chalcopyrite magnesium silicon phosphide (space group I-42d, #122), Ir_{Mg}, site fraction 1/10 by r2SCAN meta-GGA -> substitutional energy 2.19 eV
CuSi2P3 (space group Cc), Se substituting for P (site 2 of 3), 1 in 18 by DFT-LDA (remark: doubtful: it includes the strain energy of another functional's geometry) -> substitutional energy 0.85 eV
BaLa2Se3 (space group P-3m1), Te substituting for Se (next to 3 Ba and 3 La), 1 in 12 by GGA-PBEsol -> substitutional energy 0.87 eV
ilmenite-type LN (space group R-3, #148), Ba_{Nb}, site fraction 1/8 by r2SCAN meta-GGA -> substitutional energy 8.05 eV
Cu3Au-type SnPt₃, Au_{Sn}, site fraction 1/8 by HSE06 hybrid DFT -> substitutional energy 2.45 eV
TaTe₂Br₂ (space group C2/m, #12), As_{Te} (4-fold site), site fraction 1/16 by HSE06+D3(BJ) (remark: doubtful: it includes the strain energy of another functional's geometry) -> substitutional energy 0.34 eV
osmium tetrachloride (OsCl₄) (space group Cmmm, #65), vanadium substituting for Os, site fraction 1/6 by rVV10 -> substitutional energy -3.54 eV
ZrBi₂CaO₆ (space group R3, #146), Cd_{Bi} (site 2 of 2), site fraction 1/8 by SOGGA (remark: doubtful: it includes the strain energy of another functional's geometry) -> substitutional energy 1.66 eV
GaCuPd₂Sc₄ (space group R-3m, #166), Ge_{Ga}, site fraction 1/4 by PET-MAD-S 1.6 (machine-learned potential) -> substitutional energy -0.25 eV
Ca2Ni4InSb3 (space group C222), La substituting for Ca, 1 in 6 by r2SCAN-L (remark: doubtful: it includes the strain energy of another functional's geometry) -> substitutional energy -0.92 eV
AgPt₅Si (space group P4/mmm, #123), Ga_{Si}, site fraction 1/4 by GGA-PBEsol -> substitutional energy 1.28 eV
Pt₃IrBa₂Ge₄ (space group P-4m2, #115), Cs_{Ba}, site fraction 1/8 by BEEF-vdW (remark: doubtful: it includes the strain energy of another functional's geometry) -> substitutional energy 2.79 eV